DFT results

BiAlTe3(010) slab (P21/m), 16.6 Å thick
functional: r²SCAN
conduction band minimum below the vacuum level: 4.17 eV

Pd2AgSn4 (R-3m), Sb substituting for Sn (10-fold site), 1 in 16
functional: r2SCAN+SOC
remark: doubtful: it includes the strain energy of another functional's geometry
substitutional energy: 0.18 eV

6R-TaSe2 (R3m), lanthanum-on-tantalum substitution (La_Ta) (site 1 of 2), site fraction 1/8
functional: mBEEF
remark: doubtful: it includes the strain energy of another functional's geometry
substitutional energy: -0.67 eV

Zr4CuC2N (R-3m)
functional: LDA
electronic density of states near the Fermi level (within about 0.2 eV): 0.614 states/eV per atom

CaMnSb2 (P4/nmm), (100) surface, 8.6 Å film
functional: HSE
remark: not the ground state
calculated band gap: 0.00 eV

Cd3ZnS4 (P3m1), Cl substituting for S (site 5 of 8), 1 in 24
functional: r²SCAN
lattice constant a: 4.090 Å
c-axis lattice parameter: 26.82 Å
average bond length at the dopant site (4 nearest neighbors): 2.712 Å
ΔV/V (per-atom volumes): 1.568 %

TiIrSi (P31m), neutral silicon monovacancy (V_Si) (next to 6 Ir and 3 Ti), 27 atoms per supercell, pure elements as reference
functional: r²SCAN
formation enthalpy: 2.43 eV

BaV2CoO8(11-20) slab (P-3), 7.7 Å thick
functional: HSE
ionization energy: 7.84 eV

ordered CaSn0.5Si0.5O3 (C2/m)
functional: MACE-MPA-0 (machine-learned potential)
formation energy: -2.58 eV/atom

HfNbPd(100) slab (P4/nmm), 8.5 Å thick
functional: BEEF-vdW
electronic density of states near the Fermi level (within about 0.2 eV): 0.856 states/eV per atom

LaPt2Ge (Pnma)
functional: HSE
electronic density of states near the Fermi level (within about 0.4 eV): 0.271 states/eV per atom

AuCuSn2 (P1)
functional: GGA-PBEsol
electronic density of states near the Fermi level (within about 0.4 eV): 0.370 states/eV per atom

Al2CO (I-42d), F substituting for O, 1 in 8
functional: GGA-PBEsol
calculated largest gap near EF: 1.517 eV
calculated electronic gap between occupied and empty levels: 0.000 eV

CaLa2O2 (I4/mmm), (100) surface, 8.2 Å film
functional: LDA
surface energy γ: 0.66 J m⁻²

VPt3S8 (P-3m1)
functional: r2SCAN+rVV10
lattice constant a: 3.504 Å
c-axis lattice parameter: 20.96 Å

Y2CrMoCSi2(010) slab (Cm), 5.6 Å thick
functional: HSE
remark: doubtful: the run may have ended in a false, metastable or unconverged electronic or spin state
electronic density of states near the Fermi level (within about 0.2 eV): 0.324 states/eV per atom
spin polarization around the Fermi energy: -0.50 %
largest single-site spin moment (m_max): 3.018 μ_B

Sc2ZnVO6 (P1), neutral oxygen monovacancy (v_O) (site 5 of 6), periodic cell with 30 atoms
functional: r2SCAN+D3(BJ)
cell spin magnetic moment: 5 μ_B
largest single-site spin moment (m_max): 1.506 μ_B

RhPd2Cu9 (P4/mmm), zinc-on-palladium substitution (Zn_Pd), site fraction 1/8
functional: r²SCAN
lattice constant a: 3.651 Å
c-axis lattice parameter: 11.04 Å
average bond length at the dopant site (12 nearest neighbors): 2.569 Å
ΔV/V (per-atom volumes): -0.346 %

Mo2GaC MAX phase (P63/mmc), Cl substituting for C, 1 in 8
functional: r²SCAN
lattice constant a: 3.086 Å
c-axis lattice parameter: 13.25 Å
average bond length at the dopant site (6 nearest neighbors): 2.505 Å
ΔV/V (per-atom volumes): 3.225 %

LiSn3BiTe5 (R3m)
functional: r²SCAN
calculated band gap: 0.47 eV

ilmenite MgTiO3, chromium-on-magnesium substitution (Cr_Mg), site fraction 1/14
functional: BEEF-vdW
cell spin magnetic moment: 4 μ_B
largest single-site spin moment (m_max): 3.049 μ_B

Sr5Zn6 (Cmmm), neutral zinc monovacancy (V_Zn) (site 1 of 3), periodic cell with 33 atoms
functional: r²SCAN
electronic density of states near the Fermi level (within about 0.4 eV): 0.800 states/eV per atom

MgRu2Ge2 (P4/mbm), neutral magnesium on the ruthenium site (Mg_Ru), periodic cell with 30 atoms
functional: optB88-vdW
electronic density of states near the Fermi level (within about 0.4 eV): 0.369 states/eV per atom

Nb5Se4 (I4/m)
functional: optB88-vdW
electronic density of states near the Fermi level (within about 0.4 eV): 0.564 states/eV per atom

BaMg2SbBi (Cm)
functional: HSE
lattice constant a: 8.358 Å
b: 4.831 Å
c-axis lattice parameter: 8.221 Å
volumetric mass density: 5.170 g/cm³
average nearest-neighbor distance: 3.037 Å
average nearest-neighbor distance around Sb (CN = 4): 2.914 Å

Ba2La4Sb3O2 (I4/mmm), neutral boron interstitial (B_i), 33 atoms per supercell, pure elements as reference
functional: GGA-PBEsol
formation enthalpy: 1.80 eV

CsRb2ScF6 (Fm-3m)
functional: HSE
remark: doubtful: the cell and its end members may not have kept one structure
mixing energy relative to Cs3ScF6 and Rb3ScF6 in the Fm-3m structure: 43.51 meV atom⁻¹

LaAg5 (F-43m), neutral boron interstitial (B_i), La-rich environment, 24 atoms per supercell
functional: r²SCAN
formation enthalpy: 2.05 eV

Ba2Ti2O5 (P4/mmm), neutral helium interstitial (He_i), periodic cell with 36 atoms
functional: HLE17
electronic density of states near the Fermi level (within about 0.4 eV): 0.446 states/eV per atom

Bi3InSe6 (P21/m)
functional: GGA-PBEsol
cell volume per atom: 29.9 Å³ per atom

ScI3 (R-3)
functional: r2SCAN+D3(BJ)
cell volume per atom: 38.3 Å³ per atom

CaRhGa3 (I4mm)
functional: rMS-RPBEl
electronic density of states near the Fermi level (within about 0.4 eV): 0.462 states/eV per atom